crystal & case & theory & remark & result \\
\hline
interstitial O near the interface of amorphous Al2O3 on amorphous InGa3Zn2O8 & 4.4 Å into the amorphous InGa3Zn2O8 from interface 1, bonded to 1 In + 2 O at charge +2, bonded to 1 Ga + 1 In + 1 Zn at charge -2 & r2SCAN meta-GGA & one site in one model; the glass itself may hold the carrier; its depth differs with its charge; the same calculation in HSE06 missed its lab check & transition level above valence band of amorphous InGa3Zn2O8 (+2/+1) 0.08 eV; transition level above valence band of amorphous InGa3Zn2O8 (+1/0) 0.26 eV \\
carbon on the oxygen site with added hydrogen near the interface of a-HfO2 on a-InGa3Zn2O8 & depth in a-HfO2 = 0.1 Å, relative to interface 1 & TASK & one site in one model; one charge is only metastable; includes a wider rearrangement of the stack; its depth differs with its charge; the same calculation in HSE06 missed its lab check & transition level above valence band of amorphous InGa3Zn2O8 (+5/+4) 3.75 eV \\